Calculated properties

When B2 PdZr (Pm-3m) is calculated with SCAN, the electronic density of states near the Fermi level (within about 0.2 eV) is 0.998 states/eV per atom and the ⟨v$_F$⟩ is 5.326 10⁵ m/s.

We ran SevenNet-0 (machine-learned potential) on CrZr$_3$N$_4$ (Pm-3m) and found that its formation energy from the elements is -1.3 eV/atom.

We ran PBE0@PBE on Hf$_4$Sr$_2$PbBaO$_{12}$ (I4/mmm) and found that its calculated VBM–CBM gap is 5.8 eV.

When TaSi7C4Ge4 (P3m1) is calculated with DFT (PBEsol), the formation energy from the elements is 0.2 eV/atom.